Computed values

Q: What does GGA-PBE give for the (110) surface of AgBiO2 in Pmc21 (7.0 Å film)?
A: The ionization potential is 3.94 eV.

Q: What does HSE06+D3(BJ) give for Th2N2Se in I4/mmm?
A: The computed widest gap near the Fermi level is 2.584 eV and the computed gap between filled and empty levels is 2.584 eV.

Q: What does GGA-PBEsol give for Al₄BSbAs₄ in Imm2, orthorhombic?
A: The volume is 21.9 Å³ per atom.

Q: What does PET-MAD-S 1.6 (machine-learned potential) give for the (0001) face of trigonal tellurium (film 11.9 angstroms in thickness)?
A: The surface energy is 0.53 J/m².